First-principles data

formula; system; functional; remark; quadrupole coupling C_Q of ¹⁷O [MHz]; field-gradient asymmetry η
amorphous InGaZnO4; O atom (bonded to 2 In and 2 Zn at 1.95 to 2.21 Å), defect-free, quenched sample 3; r2SCAN meta-GGA; "such values missed their lab check; a learned potential made the glass"; -3.34; 0.47